Computed values

formula & symmetry & observed & functional & formation energy from the elements [eV per atom] \\
\hline
PdS2 (palladium disulfide) & C2/m & PdS2 (Pbca): formation enthalpy -18.7 kcal/mol (298 K) & r2SCAN+rVV10 & -0.29 \\
C17H11ClO2 & P21 & - & r2SCAN+rVV10 & -0.07 \\
VCoP2 & Pmc21 & - & DFT (r2SCAN) & -0.66 \\
GdCu2Si2 & I4/mmm & - & DFT (r2SCAN) & -0.61 \\
W2MnRh9 & P4/mmm & - & DFT (r2SCAN) & -0.28 \\
LaRuZn3 & P21/m & - & DFT (r2SCAN) & -0.25 \\
TlAgF5 & Immm & - & DFT (r2SCAN) & -1.61 \\
TlPa2Cl8 & P-1 & - & r2SCAN+rVV10 & -2.10 \\
LaAgZn2Al & Imm2 & - & DFT (r2SCAN) & -0.36 \\
C8H14Br2N2O2 & P21/c & - & r2SCAN+rVV10 & -0.30 \\
ZnMoO4 & C2/c & ZnMoO4 (P-1): formation enthalpy -1139.7 kJ/mol, or -1.9687 eV/atom & r2SCAN+rVV10 & -1.98 \\
CuMnI4 & I-4 & - & r2SCAN+U+rVV10 & -0.43 \\
BaInSn6 & Amm2 & - & DFT (r2SCAN) & -0.16 \\
Sc6CoTe2 & P-62m & - & DFT (r2SCAN) & -0.69 \\
SrRu2Si2 & I4/mmm & - & DFT (r2SCAN) & -0.74 \\
HgIn2Se3 & C2/m & - & r2SCAN+rVV10 & -0.51 \\
Nb6VW2 & C2/m & - & DFT (r2SCAN) & 0.01 \\
Li4Sc3InS8 & R-3m & - & DFT (r2SCAN) & -1.78 \\
Fr3Rb2(O2)4 & C2/m & - & r2SCAN+rVV10 & -0.99 \\
Ti3IrPd2 & P4/mmm & - & DFT (r2SCAN) & -0.68 \\
Zr2InS & R3m & - & DFT (r2SCAN) & -1.04 \\
Gd2Cu2In & P4/mbm & - & DFT (r2SCAN) & -0.39 \\
Ni8Ga & I4/mmm & - & DFT (r2SCAN) & -0.10 \\
La2Ni4RhSb3 & P-4m2 & - & DFT (r2SCAN) & -0.65 \\
GaPaF6 & Fm-3m & - & DFT (r2SCAN) & -3.38 \\
NbNi2Ir & Pmmn & - & DFT (r2SCAN) & -0.41 \\
NaSc2I6 & P-31c & - & r2SCAN+rVV10 & -1.42 \\
Cs3Rb2AuBi2 & R-3m & - & r2SCAN+rVV10 & -0.56 \\
LaAu8Al2 & P-1 & - & DFT (r2SCAN) & -0.48 \\
Ba4SrSb3O12 & Im-3m & - & DFT (r2SCAN) & -2.41 \\
Nb3Ru4Al & P4/mmm & - & DFT (r2SCAN) & -0.44 \\
HfZrCTe & P-3m1 & - & DFT (r2SCAN) & -0.99 \\